r²SCAN gives Co₂ZrHf₃ (Pmc2₁, #26) a DOS at the Fermi level of 0.76 per eV per atom.
r²SCAN gives Sr13Al6Si8O (C2/m) a DOS at the Fermi level of 0.23 per eV per atom.
r²SCAN gives CuFe₄Hf (F4̄3m, #216) a DOS at the Fermi level of 0.38 per eV per atom.
r²SCAN predicts that CrZrSi₂ (Immm, #71) has a DOS at the Fermi level of 0.38 per eV per atom.
r²SCAN gives Ni₄Sc₃Ge₂Si₂ (Immm, #71) a DOS at the Fermi level of 0.54 per eV per atom.
r2SCAN+rVV10 gives AuY₅Sb₂ (Pnma, #62) a DOS at the Fermi level of 0.75 per eV per atom.
r²SCAN gives GaCoNi₂ (C2/m, #12) a DOS at the Fermi level of 0.63 per eV per atom.
r²SCAN predicts that Al₃CrV₄ (Pmmm, #47) has a DOS at the Fermi level of 0.63 per eV per atom.
r²SCAN gives Ti3Nb2In (P4/mmm) a DOS at the Fermi level of 0.71 per eV per atom.
r2SCAN+rVV10 predicts that Tl₅AsSe (P2₁/m, #11) has a DOS at the Fermi level of 0.18 per eV per atom.
r²SCAN gives Sc3RuPd2 (P4/mmm) a DOS at the Fermi level of 0.53 per eV per atom.
r²SCAN predicts that RuYb₂H₆ (Fm3̄m, #225) has a DOS at the Fermi level of 0.32 per eV per atom.
r²SCAN predicts that CaNi4Ga2 (P42/mnm) has a DOS at the Fermi level of 0.58 per eV per atom.
r²SCAN gives TiPt3 (Pmmn) a DOS at the Fermi level of 0.38 per eV per atom.
r²SCAN predicts that Rh₅Ca₂B₂Sb (P4/mbm, #127) has a DOS at the Fermi level of 0.45 per eV per atom.
r²SCAN predicts that Pd₃Se₄ (Fd3̄m, #227) has a DOS at the Fermi level of 0.46 per eV per atom.